r²SCAN gives orthorhombic tridymite (SiO2) [#20] a calculated Eg of 6.32 eV. In experiments on SiO2 (phase not stated), the band gap is 9.0 eV (300 K).

r²SCAN-L predicts that monoclinic Sn4Se5S [#12] has a calculated Eg of 0.00 eV.